Computed values

formula  case  method  remark  result
free-standing (100) slab of monoclinic (P21/c) HfO2 with 6 cation layers  +3% in-plane biaxial strain, unpassivated  r2SCAN on r2SCAN+rVV10 geometries  not checked against measurements  surface energy (mean of both faces, relative to the equally strained crystal) 1.84 J/m²; energy relative to the bulk monoclinic (P21/c) phase without strain 619.1 meV per cation; energy of the equally strained crystal that it was cut from relative to the bulk monoclinic (P21/c) phase without strain 66.0 meV per cation; magnitude of the difference between its faces' vacuum levels 0.00 eV
freestanding (101)-oriented Hf0.5Zr0.5O2 thin film 8 cation layers thick, cut from the ferroelectric orthorhombic Pca2_1 phase  polar along c, Hf and Zr ordered in alternate layers, positive face carrying 1 extra OH⁻ and negative face 1 extra H⁺ per 37 Å²  PBEsol on r2SCAN+rVV10 geometries  not checked against measurements  surface energy (mean of both faces, relative to the crystal and free H2O at 0 K) 1.19 J/m²; energy relative to the bulk monoclinic (P21/c) phase and free H2O at 0 K 397.4 meV per cation; energy of the crystal that it was cut from relative to the bulk monoclinic (P21/c) phase 55.2 meV per cation; energy change from the bare film (per pair of charges put on the faces, taking up H2O, negative if favorable) -2.941 eV